{"formula": "wurtzite ZnO", "sg": "P63mc", "case": "Sc on Zn's site, charge +1, no free-carrier scattering, 1e20 defects/cm³, averaged over directions", "xc": "PBEsol (partly with r2SCAN force constants) + T-matrix and Boltzmann transport", "remark": "the same calculation in r2SCAN missed its lab check on dopants that give free carriers; the defect's scattering is probably a little low", "phonon thermal conductivity at 200 K [W/m-K]": 65.3, "phonon thermal conductivity at 400 K [W/m-K]": 28.9, "phonon thermal conductivity at 600 K [W/m-K]": 17.6}
{"formula": "corundum (Al2O3)", "case": "point defect W_{Al}, neutral, 3 unpaired electrons, 1e20 defects/cm³, averaged over directions", "xc": "HSE06 (partly with r2SCAN force constants) + T-matrix and Boltzmann transport", "remark": "the same calculation in r2SCAN missed its lab check; leaves out scattering by the defect's spin or reorientation; may not be converged in the phonon mesh", "phonon thermal conductivity at 200 K [W/m-K]": 37.3, "phonon thermal conductivity at 400 K [W/m-K]": 19.0, "phonon thermal conductivity at 600 K [W/m-K]": 13.3}
{"formula": "3C-SiC", "sg": "F-43m", "case": "Fe on C's site, charge +1, 1 unpaired electron, Fe relaxed off the site, like an interstitial beside a vacancy, no free-carrier scattering, 1e20 defects/cm³", "xc": "r2SCAN + T-matrix and Boltzmann transport", "remark": "this method missed its lab check on dopants that give free carriers; the defect's scattering is probably a little low; leaves out scattering by the defect's spin or reorientation; may not be converged in the phonon mesh", "phonon thermal conductivity at 200 K [W/m-K]": 239, "phonon thermal conductivity at 400 K [W/m-K]": 143, "phonon thermal conductivity at 600 K [W/m-K]": 106}
{"formula": "wurtzite BeO", "sg": "P63mc", "case": "interstitial Li, charge +1, no free-carrier scattering, 1e20 defects/cm³, averaged over directions", "xc": "r2SCAN + T-matrix and Boltzmann transport", "remark": "this method missed its lab check on dopants that give free carriers; the defect's scattering is probably a little low", "phonon thermal conductivity at 200 K [W/m-K]": 425, "phonon thermal conductivity at 400 K [W/m-K]": 168, "phonon thermal conductivity at 600 K [W/m-K]": 108}
{"formula": "zinc-blende GaAs", "sg": "F-43m", "case": "Ge on As's site, charge -1, no free-carrier scattering, 1e20 defects/cm³", "xc": "PBEsol (partly with r2SCAN force constants) + T-matrix and Boltzmann transport", "remark": "the same calculation in r2SCAN missed its lab check on dopants that give free carriers; the defect's scattering is probably a little low; the change in the bonds probably reaches beyond the atoms calculated", "phonon thermal conductivity at 200 K [W/m-K]": 52.7, "phonon thermal conductivity at 400 K [W/m-K]": 24.1, "phonon thermal conductivity at 600 K [W/m-K]": 15.1}
{"formula": "diamond-cubic Ge", "case": "point defect Ta_{Ge}, charge -1, 2 unpaired electrons, no free-carrier scattering, 1e20 defects/cm³", "xc": "PBEsol (partly with r2SCAN force constants) + T-matrix and Boltzmann transport", "remark": "the same calculation in r2SCAN missed its lab check on dopants that give free carriers; leaves out scattering by the defect's spin or reorientation; from a small supercell, whose images affect the defect strongly; the host's gap nearly or wholly closes in this functional; sensitive to a small gap between the defect's levels", "phonon thermal conductivity at 200 K [W/m-K]": 36.3, "phonon thermal conductivity at 400 K [W/m-K]": 21.0, "phonon thermal conductivity at 600 K [W/m-K]": 14.7}
{"formula": "rock salt MgO", "case": "point defect P_{i}, charge +3, no free-carrier scattering, 1e20 defects/cm³", "xc": "PBEsol (partly with r2SCAN force constants) + T-matrix and Boltzmann transport", "remark": "the same calculation in r2SCAN missed its lab check on dopants that give free carriers; the defect's scattering is probably a little low", "phonon thermal conductivity at 200 K [W/m-K]": 40.1, "phonon thermal conductivity at 400 K [W/m-K]": 24.3, "phonon thermal conductivity at 600 K [W/m-K]": 17.4}
{"formula": "ZnInGaO4", "sg": "#160", "case": "ordered model, averaged over directions", "xc": "PBEsol (partly with r2SCAN force constants) + Boltzmann transport (3- and 4-phonon and isotope scattering)", "remark": "not checked against measurements; the real, disordered material conducts heat much less well", "phonon thermal conductivity at 200 K [W/m-K]": 40.8, "phonon thermal conductivity at 300 K [W/m-K]": 23.2, "phonon thermal conductivity at 400 K [W/m-K]": 16.1, "phonon thermal conductivity at 600 K [W/m-K]": 9.98}
{"formula": "diamond cubic Si", "case": "point defect Li_{i}, charge +1, no free-carrier scattering, 1e20 defects/cm³", "xc": "r2SCAN + T-matrix and Boltzmann transport", "remark": "this method missed its lab check on dopants that give free carriers", "phonon thermal conductivity at 200 K [W/m-K]": 236, "phonon thermal conductivity at 400 K [W/m-K]": 98.7, "phonon thermal conductivity at 600 K [W/m-K]": 62.6}
{"formula": "tetragonal rutile SnO2", "case": "point defect Si_{Sn}, neutral, 1e20 defects/cm³, averaged over directions", "xc": "r2SCAN + T-matrix and Boltzmann transport", "remark": "this method missed its lab check", "phonon thermal conductivity at 200 K [W/m-K]": 58.7, "phonon thermal conductivity at 400 K [W/m-K]": 28.4, "phonon thermal conductivity at 600 K [W/m-K]": 18.7}
{"formula": "w-AlN", "case": "point defect C_{Al}, charge +1, no free-carrier scattering, 1e20 defects/cm³, averaged over directions", "xc": "HSE06 (partly with r2SCAN force constants) + T-matrix and Boltzmann transport", "remark": "the same calculation in r2SCAN missed its lab check on dopants that give free carriers; the defect's scattering is probably a little low", "phonon thermal conductivity at 200 K [W/m-K]": 428, "phonon thermal conductivity at 400 K [W/m-K]": 169, "phonon thermal conductivity at 600 K [W/m-K]": 108}
{"formula": "bixbyite In2O3", "sg": "Ia-3", "case": "Cr on In's site, C2-symmetric In site, charge +1, 2 unpaired electrons, no free-carrier scattering, 1e20 defects/cm³", "xc": "HSE06 (partly with r2SCAN force constants) + T-matrix and Boltzmann transport", "remark": "the same calculation in r2SCAN missed its lab check on dopants that give free carriers; the defect's scattering is probably a little low; leaves out scattering by the defect's spin or reorientation", "phonon thermal conductivity at 200 K [W/m-K]": 19.7, "phonon thermal conductivity at 400 K [W/m-K]": 8.82, "phonon thermal conductivity at 600 K [W/m-K]": 6.00}
{"formula": "zinc-blende InP", "sg": "F-43m", "case": "Ge on In's site, charge +1, no free-carrier scattering, 1e20 defects/cm³", "xc": "PBEsol (partly with r2SCAN force constants) + T-matrix and Boltzmann transport", "remark": "the same calculation in r2SCAN missed its lab check on dopants that give free carriers; the defect's scattering is probably a little low", "phonon thermal conductivity at 200 K [W/m-K]": 45.7, "phonon thermal conductivity at 400 K [W/m-K]": 22.9, "phonon thermal conductivity at 600 K [W/m-K]": 14.4}
{"formula": "beta-Si3N4", "sg": "P63/m", "case": "interstitial H, charge -1, no free-carrier scattering, 1e20 defects/cm³, averaged over directions", "xc": "PBEsol (partly with r2SCAN force constants) + T-matrix and Boltzmann transport", "remark": "the same calculation in r2SCAN missed its lab check on dopants that give free carriers; the defect's scattering is probably a little low; this method makes the pure crystal's conductivity far too high", "phonon thermal conductivity at 200 K [W/m-K]": 171, "phonon thermal conductivity at 400 K [W/m-K]": 83.1, "phonon thermal conductivity at 600 K [W/m-K]": 54.7}
{"formula": "monoclinic HfO2", "sg": "#14", "case": "point defect Be_{Hf}, charge -2, Be relaxed off the site, like an interstitial beside a vacancy, no free-carrier scattering, 1e20 defects/cm³, averaged over directions", "xc": "HSE06 (partly with r2SCAN force constants) + T-matrix and Boltzmann transport", "remark": "the same calculation in r2SCAN missed its lab check on dopants that give free carriers; the defect's scattering is probably a little low; the host's anharmonic force constants fit less well than usual", "phonon thermal conductivity at 200 K [W/m-K]": 13.9, "phonon thermal conductivity at 400 K [W/m-K]": 7.79, "phonon thermal conductivity at 600 K [W/m-K]": 5.59}
{"formula": "cubic BAs", "sg": "#216", "case": "point defect Sb_{B}, neutral, 1e20 defects/cm³", "xc": "r2SCAN + T-matrix and Boltzmann transport", "remark": "this method missed its lab check; rough, as its electronic state depends on the k-points; rough, as an atom is too loosely held to be harmonic", "phonon thermal conductivity at 200 K [W/m-K]": 97.5, "phonon thermal conductivity at 400 K [W/m-K]": 81.0, "phonon thermal conductivity at 600 K [W/m-K]": 70.9}